Q: What does PBEsol+DMFT at 600 K, paramagnetic give for cobalt aluminum oxide (CoAl2O4) (space group Fd-3m)?
A: The largest DMFT instantaneous on-site magnetic moment (z component) is 2.89 Bohr magnetons and the largest PM-state long-lived site magnetic moment along one axis calculated with DMFT is 2.87 Bohr magnetons.